## initially bare Al(111), then modified (added Cl: 1.2 per nm²), recoil ejection of AlCl from the surface, kick along the outward normal to the group fragment of 1 Al and 1 Cl as a whole, which has 6 Al-Al bonds to the surface and whose Al lies 2.18 Å below the highest atom, 0.83 nm² cell at 0 K
r2SCAN molecular dynamics results
remark: this method missed its lab check on differences between elements' cohesive energies; the threshold for a recoil of one of its atoms alone could be quite different
minimum recoil kinetic energy needed to escape the surface: 2.79 eV
threshold recoil energy / frozen-atom removal energy: 1.15

## rearranged form of bare monoclinic HfO2(001), then modified (O replaced by 2 Cl: 2.8 per nm²), recoil ejection of HfCl from the surface, kick along the outward normal to the group HfCl as a whole with ligands that it shared with its neighbours, which has 4 Hf-O, 1 Hf-Cl and 1 Cl-Hf bonds to the surface and whose Hf lies 3.39 Å below the highest atom, 1.06 nm² cell at 0 K
r2SCAN molecular dynamics results
remark: not checked against measurements; may be off, as the trajectory didn't conserve energy well; it passes close to another atom; the threshold for a recoil of one of its atoms alone could be quite different
ejection threshold energy, Hf leaving as HfCl2O: 16.9 eV